Computed values

Task: estimate the r²SCAN result for orthorhombic Mn3Fe in Amm2.
Answer: electrons per atom (filled shells, Mn 3d) 5.6, band centre from the Fermi level (filled shells, Mn 3d) -3.15 eV, electrons per atom (filled shells, Fe 3d) 6.8 and band centre from the Fermi level (filled shells, Fe 3d) -2.30 eV

Q: What does r2SCAN+rVV10 give for C10H12N2O3S in P-1?
A: The electrons per atom (filled shells, C 2p) is 2.7, the band centre from the valence band top (filled shells, C 2p) is -4.99 eV, the electrons per atom (filled shells, H 1s) is 0.7, the band centre from the valence band top (filled shells, H 1s) is -5.36 eV, the electrons per atom (filled shells, O 2p) is 4.3 and the band centre from the valence band top (filled shells, O 2p) is -4.14 eV.

Task: estimate the r²SCAN result for orthorhombic Y3NiGa2 in Pnma.
Answer: electrons per atom (filled shells, Ga 4p) 2.6 and band centre from the Fermi level (filled shells, Ga 4p) -1.68 eV

Q: What does r2SCAN+rVV10 give for monoclinic C5H3AgN6 in P21/c?
A: The electrons per atom (filled shells, Ag 4d) is 9.8, the band centre from the valence band top (filled shells, Ag 4d) is -2.21 eV, the electrons per atom (filled shells, C 2p) is 2.4, the band centre from the valence band top (filled shells, C 2p) is -6.24 eV, the electrons per atom (filled shells, N 2p) is 3.3 and the band centre from the valence band top (filled shells, N 2p) is -4.95 eV.

Task: estimate the r²SCAN result for V9Cr3B8 in P2/m.
Answer: electrons per atom (filled shells, V 3d) 3.9, band centre from the Fermi level (filled shells, V 3d) -2.48 eV, electrons per atom (filled shells, Cr 3d) 5.1, band centre from the Fermi level (filled shells, Cr 3d) -2.24 eV, electrons per atom (filled shells, B 2p) 2.7 and band centre from the Fermi level (filled shells, B 2p) -3.99 eV

Q: What does r2SCAN+rVV10 give for monoclinic Na2CeThTe4 in P2/m?
A: The electrons per atom (filled shells, Te 5s) is 1.7, the band centre from the Fermi level (filled shells, Te 5s) is -11.84 eV, the electrons per atom (filled shells, Te 5p) is 4.7 and the band centre from the Fermi level (filled shells, Te 5p) is -3.45 eV.

Task: estimate the r2SCAN+rVV10 result for Bi2Sn2Te5 in P-3m1.
Answer: electrons per atom (filled shells, Te 5s) 1.8, band centre from the valence band top (filled shells, Te 5s) -11.20 eV, electrons per atom (filled shells, Te 5p) 4.3 and band centre from the valence band top (filled shells, Te 5p) -2.68 eV

Q: What does r²SCAN give for monoclinic GdPaRh2 in P21/m?
A: The electrons per atom (filled shells, Gd 5d) is 2.0, the band centre from the Fermi level (filled shells, Gd 5d) is -2.09 eV, the electrons per atom (filled shells, Gd 4f) is 7.0, the band centre from the Fermi level (filled shells, Gd 4f) is -5.24 eV, the electrons per atom (filled shells, Pa 6d) is 3.0 and the band centre from the Fermi level (filled shells, Pa 6d) is -3.02 eV.

Task: estimate the r²SCAN result for Nb2WCr in P4/mmm.
Answer: electrons per atom (filled shells, Nb 4d) 4.2, band centre from the Fermi level (filled shells, Nb 4d) -2.14 eV, electrons per atom (filled shells, W 5d) 5.0, band centre from the Fermi level (filled shells, W 5d) -2.11 eV, electrons per atom (filled shells, Cr 3d) 5.1 and band centre from the Fermi level (filled shells, Cr 3d) -1.49 eV

Task: estimate the r²SCAN result for tetragonal BaIr2GaP in I4mm.
Answer: electrons per atom (filled shells, Ga 4p) 2.4, band centre from the Fermi level (filled shells, Ga 4p) -3.09 eV, electrons per atom (filled shells, P 3p) 3.7 and band centre from the Fermi level (filled shells, P 3p) -4.93 eV

Task: estimate the r²SCAN result for tetragonal Pd7CuSb2 in I4/mmm.
Answer: electrons per atom (filled shells, Sb 5p) 3.2 and band centre from the Fermi level (filled shells, Sb 5p) -4.28 eV

Task: estimate the r2SCAN+U result for trigonal BaLa5Cr5TiO18 in P3.
Answer: electrons per atom (filled shells, Ba 5p) 5.8, band centre from the valence band top (filled shells, Ba 5p) -10.89 eV, electrons per atom (filled shells, La 5d) 1.1, band centre from the valence band top (filled shells, La 5d) -3.56 eV, electrons per atom (filled shells, La 4f) 0.2 and band centre from the valence band top (filled shells, La 4f) -2.63 eV

Q: What does r²SCAN give for double perovskite Sr2ScSbO6 in P21/c?
A: The electrons per atom (filled shells, O 2p) is 5.2 and the band centre from the valence band top (filled shells, O 2p) is -1.77 eV.

Q: What does r²SCAN give for orthorhombic HfTi3Se in Pnma?
A: The electrons per atom (filled shells, Hf 5d) is 3.1, the band centre from the Fermi level (filled shells, Hf 5d) is -1.54 eV, the electrons per atom (filled shells, Ti 3d) is 3.0, the band centre from the Fermi level (filled shells, Ti 3d) is -1.28 eV, the electrons per atom (filled shells, Se 4p) is 4.5 and the band centre from the Fermi level (filled shells, Se 4p) is -5.96 eV.

Task: estimate the r2SCAN+rVV10 result for orthorhombic Ba2YMnS5 in Cmc21.
Answer: electrons per atom (filled shells, Ba 5p) 6.0, band centre from the valence band top (filled shells, Ba 5p) -11.96 eV, electrons per atom (filled shells, Y 4d) 1.8, electrons per atom (filled shells, Mn 3d) 5.4, band centre from the valence band top (filled shells, Mn 3d) -2.75 eV and electrons per atom (filled shells, S 3p) 5.0

Task: estimate the r²SCAN result for orthorhombic BaLaGe in Cmcm.
Answer: electrons per atom (filled shells, Ge 4s) 1.5, band centre from the Fermi level (filled shells, Ge 4s) -7.44 eV, electrons per atom (filled shells, Ge 4p) 3.5 and band centre from the Fermi level (filled shells, Ge 4p) -1.25 eV